Simulation summary

crystal; system; functional; remark; result
Q³ α-cristobalite SiO2(101) surface (4.9 SiOH nm⁻²); "band of the Si-O stretch of OH bonded to Si (mixed with the motion of the slab's own bonds; 2 modes per cell) at the reacting site before the step O-HfBr3* + NH3 → O-HfBr2(NH2)* + HBr (earlier: HfBr4 binds at O-H and loses Br as HBr), slab model with a cell area of 1.6 nm²"; rev-vdW-DF2; -; mean length of the stretching bonds 1.629 Å
bare monoclinic HfO2(001); "surface Hf atom (bonded to 6 O; 0.8 Å below the adsorbate-free surface's top heavy atom) beside intact adsorbed CO, coverage 0.95 per nm²"; r2SCAN ΔSCF on r2SCAN+rVV10 geometries; "its lab check passed, but had no case like this; the surface is metastable, as it has a lower form; its calibration, in a metal, may not carry over; a bond of the surface opens; less sure for a transition metal in a compound"; core-level Hf 4f7/2 binding energy (from the vacuum level of the adsorbate-free surface, calibrated to one measured line) 22.28 eV